Computed values

Calculations on orthorhombic Rb₂NiAuO₄ (Amm2) (double counting: following, kelvin: 600) with r2SCAN+DMFT at 600 K, paramagnetic yield a DMFT long-time local moment along one axis in the paramagnetic state, maximum over sites of 1.04 Bohr magnetons and a largest equal-time local moment ⟨m_z²⟩^(1/2) from dynamical mean-field theory (DMFT) of 1.32 Bohr magnetons.